Simulation summary

Q: What does WC give for a sheet of HfZrS$_{2}$Te$_{2}$?
A: The workfunction is 5.10 eV.

Q: What does PBEsol give for Ta$_{3}$Mo$_{2}$ (I4/mmm) (remark: without LO-TO splitting)?
A: The maximum zone-center phonon frequency (no LO-TO splitting) is 234 cm⁻¹.

Q: What does HSE06 give for a cadmium substitutional on aluminum in Nb$_{2}$Mo$_{2}$AlC$_{3}$ (P6$_{3}$/mmc) (16.7% Cd)?
A: The DOS near E$_{F}$ (about ±0.4 eV) is 0.315 states/eV per atom.

Q: What does PET-OMat-S (machine-learned potential) give for a neutral molybdenum monovacancy (site 3 of 3) in WMo$_{3}$C$_{4}$ (Pmn2$_{1}$) (32-atom cell, from the pure elements)?
A: The ΔE$_{f}$ is 5.86 eV.

Q: What does r2SCAN+SOC give for a neutral magnesium monovacancy in Sr$_{2}$MgCu$_{3}$As$_{4}$ (P-4m2) (40-atom cell)?
A: The DOS near E$_{F}$ (about ±0.4 eV) is 0.275 states/eV per atom.

Task: estimate the LDA result for a lithium substitutional on hafnium in hexagonal hafnium diboride (1 in 8).
Answer: DOS near E$_{F}$ (about ±0.4 eV) 0.140 states/eV per atom

Q: What does PBEsol give for a silver substitutional on rhodium (site 4 of 5) in Rh$_{5}$Co$_{7}$ (P3m1) (6.67% Ag)?
A: The a-axis lattice constant is 2.601 angstrom, the cell parameter along the c axis is 24.70 angstrom, the average nearest-neighbor distance at the 12-coordinate dopant site is 2.620 angstrom and the per-atom volume change ΔV/V$_{0}$ is 0.669 %.

Task: estimate the PBEsol result for a neutral nickel-on-magnesium antisite (site 2 of 3) in Mg$_{6}$CrNiO$_{8}$ (P4/mmm) (32-atom cell).
Answer: DOS near E$_{F}$ (about ±0.4 eV) 0.234 states/eV per atom, spin polarisation in the vicinity of the Fermi level -51.76 %, total magnetization of the cell 10.95 μ_B and maximum local spin moment 2.798 μ_B

Q: What does OFR2 give for a neutral iridium monovacancy (site 1 of 3) in Ca$_{2}$Ir$_{5}$B$_{4}$ (Fmmm) (44-atom cell)?
A: The DOS near E$_{F}$ (about ±0.4 eV) is 0.219 states/eV per atom.

Q: What does r2SCAN+SOC give for Rb$_{2}$NaP (P6$_{3}$/mmc)?
A: The m$_{e}$* is 0.17 m_e.

Task: estimate the r2SCAN result for a (110) slab of SrY$_{4}$In$_{5}$ (P4/mmm) (10.6 Å film).
Answer: workfunction 3.48 eV

Task: estimate the r2SCAN+SOC result for ScZrRuIr (F-43m).
Answer: DOS near E$_{F}$ (about ±0.4 eV) 0.299 states/eV per atom